First-principles data

Q: What does DFT-HSE06 give for a C_{S} center in cubic Zn4SeS3 (P-43m, No. 215) (alloy with an ordered atomic arrangement)?
A: The nearest-neighbour distance d_NN of C (neighbour: Zn), charge 0 is 2.11 Å, the C displacement from the ideal lattice site, charge state 0 is 0.01 Å, the nearest-neighbour distance d_NN of C (neighbour: Zn), charge -1 is 2.01 Å, the C displacement from the ideal lattice site, charge state -1 is 0.01 Å, the nearest-neighbour distance d_NN of C (neighbour: Zn), charge -2 is 1.94 Å and the C displacement from the ideal lattice site, charge state -2 is 0.00 Å.